First-principles data

compound; symmetry; method; theoretical electronic band gap [eV]
BaYZn2Ge2; P-3m1; DFT-HSE06; 0.00